DFT results

| formula | symmetry | system | theory | ΔEf [eV atom⁻¹] | experiment |
|---|---|---|---|---|---|
| CaMgAl | P-62m | - | r²SCAN | -0.2 | - |
| RbCu4PoS2 | P4mm | - | r²SCAN | -0.4 | - |
| NaCaPt2P2 | P-6m2 | - | r2SCAN+rVV10 | -0.9 | - |
| Ag3TiS4 | P-43m | - | GGA-PBEsol | -0.5 | - |
| KCu2NbS4 | Ama2 | - | r²SCAN | -1.0 | - |
| BaNbO2N | Pmc21 | - | GGA-PBEsol | -2.4 | - |
| TiGaPo | P4/nmm | - | r2SCAN+rVV10 | -0.4 | - |
| YPd2Be5 | C2/m | - | r²SCAN | -0.4 | - |
| SrAlHO2 | Ima2 | - | r2SCANh | -2.5 | - |
| Ba2PbWO6 | R-3 | - | r²SCAN | -2.5 | - |
| RuIrB4 | Pmm2 | - | r²SCAN | -0.2 | - |
| Li2IrSi3 | P63/mmc | - | r²SCAN | -0.5 | - |
| Mo2NH | R-3m | - | GGA-PBEsol | -0.4 | - |
| LiCa2CuSb4 | Pm | - | r2SCAN+rVV10 | -0.7 | - |
| Ca3Zn3W2O12 | Ia-3d | - | r²SCAN | -2.5 | - |
| CaV2O6 | I4/mmm | - | r²SCAN | -2.7 | CaV2O6 (C2/m): formation enthalpy = -2329.3 kJ/mol (single crystal, 298 K) |
| Li3N | Fm-3m | - | r²SCAN | -0.3 | Li3N (P6/mmm): formation enthalpy = -164.56 kJ/mol, or -0.42639 eV/atom (298 K) |
| YAl2C2 | P-3m1 | - | r²SCAN | -0.4 | - |
| Rb3NaGe4 | Cc | - | r²SCAN | -0.2 | - |
| KNbSiO5 | P41 | - | r²SCAN | -2.9 | - |
| MgGaBr3 | R-3 | - | vdW-DF3-opt2 | -1.1 | - |
| KTlBr2 | P4/mmm | - | DFT-LDA | -1.3 | - |
| TlIF4 | I4/mcm | - | HSE | -1.6 | - |
| Ag2PbHgCl6 | R-3 | no spin | r2SCAN+rVV10 | -0.9 | - |